r2SCAN gives an O vacancy with added 2 H near the interface of amorphous SiO2 on amorphous InGaZnO4 (5.6 Å into the amorphous SiO2 from interface 2) (remark: one site in one model; the passivant doesn't stay bonded at the defect; includes a wider rearrangement of the stack; an unsure charge correction; its depth differs with its charge; not checked against measurements) a dissociation energy into 2 separate interstitial H atoms 4.1 Å into amorphous SiO2 (positive if bound), Fermi level at the valence band maximum of amorphous InGaZnO4 of 1.82 eV and a BE (positive if bound) vs. 2 separate interstitial H 4.1 Å into a-SiO2, E_F set at the a-InGaZnO4 CBM of 1.53 eV.